DFT results

| Compound | Space group | Method | Formation energy per atom [eV per atom] |
|---|---|---|---|
| Nb₂Al₂C₃ | C2/m | DFT (PBEsol) | 0.0 |